| crystal | system | functional | remark | NQCC C_Q for ¹⁷O [MHz] | EFG asymmetry parameter η |
|---|---|---|---|---|---|
| low-density a-InGaZnO₄ model with ρ = 5.53 g·cm⁻³ | O atom (bonded to 1 In, 2 Ga and 1 Zn at 1.90 to 2.24 Å), defect-free quenched configuration #1 | r2SCAN meta-GGA | such values missed their lab check; a learned potential made the glass | 2.32 | 0.40 |